According to HSE06, orthorhombic perovskite lanthanum gallate has a theoretical least direct gap of 5.52 eV. When it is measured, the band gap is 4.4 eV (orthorhombic perovskite).

At the PBE level, alpha-manganese(II) sulfide shows a theoretical least direct gap of 1.10 eV.